HSE06 ΔSCF on r2SCAN+rVV10 geometries predicts that an N atom (in C6H17N3Zr; bonded to 2 C and Zr; one of 2 alike) of the adsorbed product of the step O-Zr(NMe2)3* + O → O-Zr(NMe2)2(NMeCH2)* + OH (earlier: Zr(NMe2)4 binds at O-H and loses NMe2 as HNMe2) on silanol-terminated SiO2 (α-cristobalite, (101) face) with 4.9 single ≡Si–OH sites per nm² (surface coverage 0.61 nm⁻²) (remark: not checked against measurements; the product may have lower forms) has a N 1s BE shift vs. N bonded to 2 C and Zr in TDMAZ vapor of -0.14 eV.